r2SCAN meta-GGA run on Ca2Rh12Ge7 (P-6) finished: elastic stiffness constant C11 = 253 GPa, elastic stiffness constant C12 = 144 GPa, elastic stiffness constant C13 = 139 GPa, elastic stiffness constant C33 = 234 GPa, elastic stiffness constant C44 = 88.8 GPa